compound, space group, system, theory, remark, E_form [eV per atom]
Ge5As3, Pm-3m, -, PBEsol, doubtful: it includes the strain energy of another functional's geometry, 0.1
Ge2Si3C3Sn2, R3m, -, MACE-MPA-0 (machine-learned potential), -, 0.4
trigonal GaInNAs, P3m1, -, SevenNet-l3i5 (machine-learned potential), -, -0.1
monoclinic Cd4SSe2Te, Cm, -, PBE, -, -0.6
cubic TaScC2, Fd-3m, -, PET-OMAD-S (machine-learned potential), -, -0.8
Sr2HfSnO6, P4/mmm, -, MACE-MPA-0+D3(BJ) (machine-learned potential), -, -3.0
cubic Fe4ScGd, F-43m, -, SevenNet-0 (machine-learned potential), -, -0.2
NbScSe2Te2, -, sheet, PBEsol, doubtful: it includes the strain energy of another functional's geometry, -0.8
InAuSb2, P3m1, -, PBEsol, -, 0.1
trigonal Al2GaNP2, P3m1, -, vdW-DF-C09, -, -0.6
monoclinic Bi2Sn4Cu5Au, Cm, -, r²SCAN, -, 0.0
monoclinic PbBa2GeF12, C2/m, -, optB86b-vdW, doubtful: it includes the strain energy of another functional's geometry, -3.0
orthorhombic ZrHfPb2O6, Pmm2, -, PBE, doubtful: it includes the strain energy of another functional's geometry, -2.5
Nb2CSn MAX phase, -, -, PET-OMat-S (machine-learned potential), -, -0.5
trigonal Ga4TeSe2S, P3m1, -, PBEsol+D3(BJ), doubtful: it includes the strain energy of another functional's geometry, -0.5
PbSiCSn, Cm, -, PBE, doubtful: it includes the strain energy of another functional's geometry, 0.5